Simulation summary

Q: What does HSE06 give for PdNiSi (P4/nmm, no. 129)?
A: The bulk elastic modulus is 203 GPa.

Task: estimate the HSE06 result for CuAl3P2S2 (P-4m2, no. 115) (using the CuAl3P2Se2 cell parameters).
Answer: calculated band gap 2.38 eV

Task: estimate the r2SCAN result for Cr2TiNbN4 (Cm, no. 8).
Answer: magnetization M 0.00 Bohr magnetons per atom

Task: estimate the HSE06 result for iridium(IV) fluoride (Fdd2, no. 43) (under biaxial strain of +0.5% in the (100) plane).
Answer: calculated band gap 1.77 eV

Task: estimate the r2SCAN result for Hf2Fe2Ir4CoNi3Ga4 (Fmm2).
Answer: magnetization M 0.47 Bohr magnetons per atom

Q: What does LDA give for Mg2ZnS2Se (I4mm, no. 107)?
A: The CBM effective mass is 0.38 m_e.

Task: estimate the HSE06 result for Li4Ba2SrCaP4 (C2/m, no. 12) (+1.5% uniaxial deformation along [100]).
Answer: cell parameter a 18.21 Å, lattice parameter b 4.394 Å, c-axis length 7.651 Å, density 3.328 g/cm3, mean nearest-neighbor separation 2.750 Å and min. Li–1NN distance 2.511 Å

Task: estimate the MN12-SX result for Na6CrFeSi2C2O14 (Pm, no. 6) (+2.25% shear deformation between [010] and [100]) (remark: not the ground state).
Answer: calculated band gap 4.22 eV

Q: What does SCAN give for Mg3PN3 (P63/mmc, no. 194) (at 6 gigapascals)?
A: The calculated band gap is 0.00 eV.

Task: estimate the PBEsol result for FePt3Pd12 (P4/mmm, no. 123) (at 5 gigapascals).
Answer: average DOS within approximately ±0.4 eV of the Fermi level 1.388 states/eV per atom, spin polarisation of the electronic states near the Fermi level -7.47 % and largest local spin magnetic moment μ_spin 3.238 μB

Task: estimate the HSE06 result for Co5AlCu (I4mm, no. 107) (under biaxial strain of +0.8% in the (001) plane) (remark: doubtful: the cell isn't fully relaxed).
Answer: volume 12.1 Å³ per atom

Q: What does PET-MAD-S 1.6 (machine-learned potential) give for Mg6Pd8SbAs (P2/m, no. 10) (under biaxial strain of -0.5% in the (001) plane)?
A: The volume is 15.9 Å³ per atom.